Computed values

formula  symmetry  system  theory  remark  formation energy [eV/atom]  observed
TiSn₇O₁₆  #5  -  hybrid DFT (HSE06)  -  -1.89  -
Pb₄ZnSnHg₂Te₈  #12  -  PET-MAD-S 1.6 (machine-learned potential)  -  -0.32  -
Ti₆Co₂NiPd₃  #65  -  mBEEF  doubtful: it includes the strain energy of another functional's geometry  -0.49  -
Nb₂O₅  #11  -  rev-vdW-DF2  -  -2.81  Nb2O5 (high-temperature form, P2/m): formation enthalpy = -454 kcal/mol (298 K)
YHfNi₂Al₄  #38  -  PET-OMat-S (machine-learned potential)  -  -0.60  -
Na2Ba6PN  P-3m1  -  DFT (r2SCAN)  -  -0.47  -
InGaSe2  Pmm2  -  DFT (r2SCAN)  doubtful: it includes the strain energy of another functional's geometry  -0.66  -
MgLaCd  Cmcm  -  BLYP  doubtful: it includes the strain energy of another functional's geometry  -0.21  -
RbNaSe  #129  -  DFT (r2SCAN)  -  -1.31  -
CaY2O4  Fd-3m  -  DFT-PBEsol  -  -3.43  -
K₂AgAuTe₂  #187  -  DFT (r2SCAN)  -  -0.77  -
CaMnFeSi2  I-4m2  -  r2SCAN+rVV10  -  -0.42  -
BaPtGa  #198  -  DFT (r2SCAN)  -  -0.92  -
La₃YCo₂In₂  #8  -  DFT (r2SCAN)  -  -0.28  -
Ca4PBr5  C2/m  -  DFT-PBEsol  -  -2.00  -
Zr₃S₂Se₃Te  #8  isolated sheet, layer count 1  DFT (LDA)  doubtful: it includes the strain energy of another functional's geometry  -1.32  -